Computed values

Compound  Symmetry  Case  Method  Remark  Formation energy per atom [eV/atom]  experimental value
Hf2MoSe6  C2/m, #12  -  r²SCAN+rVV10  -  -1.15  -
Cd2HgTe3  Imm2, #44  -  GGA-PBEsol  -  -0.30  -
AlCo4Ni3  P4/mmm, #123  -  SCAN  doubtful: it includes the strain energy of another functional's geometry  -0.17  -
Au2In2Sb  P3m1, #156  -  GGA-PBEsol  -  -0.03  -
Be3CdCu3S7  R3m  -  PET-OMAD-S (machine-learned potential)  -  -0.58  -
C6H10Cl4N4Pt  P-1  -  rVV10  -  -0.26  -
Lu3Sb8Y5  R-3m, #166  -  r2SCAN meta-GGA  -  -1.34  -
MnSe4Ti  P2/m, #10  -  PET-OMat-S (machine-learned potential)  doubtful: it includes the strain energy of another functional's geometry  -0.78  -
Ge5Se8Sn3  P1, #1  -  r²SCAN+rVV10  -  -0.31  -
ZrHfO4  R-3m  -  MACE-MPA-0 (machine-learned potential)  -  -3.55  -
Ag2CoIn2Pd  P3m1, #156  -  MS-PBEl  doubtful: it includes the strain energy of another functional's geometry  -0.13  -
Al3InN3Sb  Cm, #8  -  r2SCAN meta-GGA  -  -0.74  -
MnN2O2  P-3m1, #164  -  r²SCAN+rVV10  -  -1.17  -
SSc6Sn2  P-3m1, #164  -  r²SCAN+rVV10  doubtful: it includes the strain energy of another functional's geometry  -0.86  -
Co2Mn2Ni3  Cmmm, #65  -  BEEF-vdW  not the ground state; doubtful: it includes the strain energy of another functional's geometry  0.05  -
H6MgTi  R-3, #148  -  DFT-LDA  doubtful: it includes the strain energy of another functional's geometry  0.04  -
CrHf8  I4/mmm, #139  -  r²SCAN+rVV10  -  0.23  -
C3Mo4Ta2  C2/m, #12  C2/m order with 50% unlike pairs  GGA-PBEsol  -  -0.32  -
Bi2SnGeSb2Te8  Pm  -  SevenNet-0 (machine-learned potential)  doubtful: it includes the strain energy of another functional's geometry  -0.22  -
AlTi3  Pm-3n, #223  -  DFT-LDA  -  -0.24  AlTi3 (ε): formation enthalpy -0.286 eV/atom
Ni2Ru3Sc6  Immm, #71  -  SOGGA  -  -0.42  -
BaVNiP2  I-4m2  -  SCAN  doubtful: it includes the strain energy of another functional's geometry  -0.99  -
B4Mo3V  Cmc21, #36  Cmc21 order with 50% unlike pairs  DFT-LDA  doubtful: it includes the strain energy of another functional's geometry  -0.65  -
Sc3CuPd  P2/m  -  GGA-PBEsol  -  -0.36  -
AgCe2CuO2S2  P21/m, #11  -  SevenNet-l3i5 (machine-learned potential)  -  -1.92  -
HfMo2Si4Zr3  Cm, #8  -  r2SCAN meta-GGA  -  -0.84  -
K3O4Rh  I4/mmm, #139  -  r2SCAN meta-GGA  -  -1.26  -
CrO6Re  P4/mmm, #123  -  r2SCAN meta-GGA  doubtful  -1.45  -
Ag2CaSnTe4  I-42m, #121  -  r2SCAN meta-GGA  -  -0.53  -
Mg4BiSe2Cl  I4/mmm  -  rSCAN  doubtful: it includes the strain energy of another functional's geometry  -1.09  -
Pd6STe5  R32, #155  -  r2SCAN meta-GGA  -  -0.32  -
MgO6SrTaY  F-43m, #216  -  GGA-PBEsol  -  -3.01  -